Simulation summary

Si3Ge in the P-4m2 structure with 12.5% Al occupancy of the Ge sublattice (1.5×10²¹ cm⁻³), ordered alloy phase, periodic dopants in the neutral charge state, undoped r2SCAN lattice vectors, spin-orbit effects omitted; LAK on r2SCAN geometries (remark: the same calculation in HSE06 missed its lab check); theoretical change in the band gap (undoped host with as many holes in jellium) 0.030 eV; optical effective mass (undoped host with as many holes in jellium) 0.391 m_e; unscreened plasma energy (undoped host with as many holes in jellium) 2.31 eV
B-substituted diamond (Fd-3m, B/(B+C) = 1.56%, B content 2.8×10²¹ cm⁻³), periodic dopants in the neutral charge state, lattice vectors of the r2SCAN-relaxed undoped host, spin-orbit effects omitted; LAK on r2SCAN geometries (remark: the same calculation in HSE06 missed its lab check); theoretical change in the band gap (undoped host with as many holes in jellium) 0.027 eV; optical effective mass (undoped host with as many holes in jellium) 0.514 m_e; unscreened plasma energy (undoped host with as many holes in jellium) 2.73 eV
F-43m SiGe containing 7.3×10²⁰ cm⁻³ of In_Ge defects (3.12% of Ge sites), ordered alloy phase, periodic dopants in the neutral charge state, undoped r2SCAN lattice vectors, spin-orbit effects omitted; LAK on r2SCAN geometries (remark: the same calculation in HSE06 missed its lab check); theoretical change in the band gap (undoped host with as many holes in jellium) 0.015 eV; optical effective mass (undoped host with as many holes in jellium) 0.335 m_e; unscreened plasma energy (undoped host with as many holes in jellium) 1.74 eV
ZnO (P63mc) with Al on 1.39% of the Zn sites (5.9×10²⁰ cm⁻³), periodic array of neutral dopants, at the undoped r2SCAN lattice, no spin-orbit coupling; r²SCAN (remark: the same calculation in HSE06 missed its lab check); theoretical change in the band gap (undoped host with as many electrons in jellium) -0.012 eV; rise of the absorption edge (undoped host with as many electrons in jellium) 0.947 eV; optical effective mass (undoped host with as many electrons in jellium) 0.395 m_e; unscreened plasma energy (undoped host with as many electrons in jellium) 1.43 eV
F-43m SiGe containing 2.2×10²⁰ cm⁻³ of B_Ge defects (0.926% of Ge sites), ordered alloy phase, periodic dopants in the neutral charge state, undoped r2SCAN lattice vectors, spin-orbit effects omitted; LAK on r2SCAN geometries (remark: the same calculation in HSE06 missed its lab check); theoretical change in the band gap (undoped host with as many holes in jellium) 0.004 eV; optical effective mass (undoped host with as many holes in jellium) 0.305 m_e; unscreened plasma energy (undoped host with as many holes in jellium) 0.991 eV
GaAs (F-43m) with Sn on 1.56% of the Ga sites (3.4×10²⁰ cm⁻³), periodic array of neutral dopants, at the undoped r2SCAN lattice, no spin-orbit coupling; r²SCAN (remark: the same calculation in HSE06 missed its lab check); theoretical change in the band gap (undoped host with as many electrons in jellium) -0.002 eV
F-43m GaAs containing 6.9×10²⁰ cm⁻³ of Ge_As defects (3.12% of As sites), periodic dopants in the neutral charge state, lattice vectors of the r2SCAN-relaxed undoped host, spin-orbit effects omitted; TASK on r2SCAN geometries (remark: the same calculation in HSE06 missed its lab check); theoretical change in the band gap (undoped host with as many holes in jellium) 0.009 eV; rise of the absorption edge (undoped host with as many holes in jellium) 0.429 eV; optical effective mass (undoped host with as many holes in jellium) 0.402 m_e; unscreened plasma energy (undoped host with as many holes in jellium) 1.54 eV
Si3Ge (P-4m2) with In on 1.56% of the Ge sites (1.9×10²⁰ cm⁻³), ordered alloy, periodic array of neutral dopants, at the undoped r2SCAN lattice, no spin-orbit coupling; r²SCAN (remark: the same calculation in HSE06 missed its lab check); theoretical change in the band gap (undoped host with as many holes in jellium) 0.004 eV; optical effective mass (undoped host with as many holes in jellium) 0.315 m_e; unscreened plasma energy (undoped host with as many holes in jellium) 0.908 eV
Ge-doped β-Ga2O3 (C2/m, 8.33% of Ga sites substituted, 3.2×10²¹ cm⁻³), periodic neutral impurity centers of C1h symmetry, 4 O in the first coordination shell, pristine r2SCAN lattice vectors, non-SOC calculation; LAK on r2SCAN geometries (remark: the same calculation in HSE06 missed its lab check; another form is close in energy, and other methods may prefer it); theoretical change in the band gap (undoped host with as many electrons in jellium) -0.023 eV; rise of the absorption edge (undoped host with as many electrons in jellium) 1.880 eV; optical effective mass (undoped host with as many electrons in jellium) 0.585 m_e; unscreened plasma energy (undoped host with as many electrons in jellium) 2.73 eV
P-doped 2H-MoS2 (P63/mmc, 6.25% of S sites substituted, 2.3×10²¹ cm⁻³), bulk layered structure, periodically repeated neutral impurities, r2SCAN+rVV10 lattice of the pure host, spin-orbit coupling not included; TASK on r2SCAN+rVV10 geometries (remark: the same calculation in HSE06 missed its lab check; the band edge that is followed isn't the host's outermost in this method); theoretical change in the band gap (undoped host with as many holes in jellium) 0.017 eV
InP (F-43m) with C on 1.56% of the P sites (3.1×10²⁰ cm⁻³), periodic array of neutral dopants, at the undoped r2SCAN+rVV10 lattice, no spin-orbit coupling; r²SCAN (remark: the same calculation in HSE06 missed its lab check); theoretical change in the band gap (undoped host with as many holes in jellium) 0.006 eV; rise of the absorption edge (undoped host with as many holes in jellium) 0.219 eV; optical effective mass (undoped host with as many holes in jellium) 0.497 m_e; unscreened plasma energy (undoped host with as many holes in jellium) 0.922 eV
SnO2 (tetragonal, P42/mnm) with 2.08% H occupancy of the O site (1.1×10²¹ cm⁻³), periodic dopants in the neutral charge state, lattice vectors of the r2SCAN-relaxed undoped host, spin-orbit effects omitted; HSE06 on r2SCAN geometries (remark: this method missed its lab check); theoretical change in the band gap (undoped host with as many electrons in jellium) -0.113 eV; rise of the absorption edge (undoped host with as many electrons in jellium) 1.437 eV; optical effective mass (undoped host with as many electrons in jellium) 0.377 m_e; unscreened plasma energy (undoped host with as many electrons in jellium) 2.05 eV